DFT results

| formula | symmetry | method | result |
|---|---|---|---|
| Ta5BSn3 | P63/mcm | r2SCAN meta-GGA | density of states within about 0.4 eV of the Fermi energy 0.508 states/eV per atom |
| Rh4Au2Ni5 | No. 2 | DFT-LDA | density of states within about 0.4 eV of the Fermi energy 1.680 states/eV per atom; degree of spin polarisation around EF -13.55 %; highest spin moment of any atom 0.367 Bohr magnetons |
| La3Pd4Zn4 | No. 71 | r2SCAN+D3(BJ)-ATM+SOC | density of states within about 0.4 eV of the Fermi energy 0.514 states/eV per atom |
| RuCo2NiRh2Al6 | No. 25 | r2SCAN meta-GGA | density of states within about 0.4 eV of the Fermi energy 0.322 states/eV per atom |